DFT results

aqueous [Cu(C6H4O2)2]³⁻, roughly seesaw, singlet, ligand bound by 4 phenolic O; ligand, in any protonation state: catecholate | B3LYP-D4/C-PCM with no outer waters | shortest bond length from Cu to the ligand's phenolic O 1.942 Å | longest bond length from Cu to the ligand's phenolic O 2.419 Å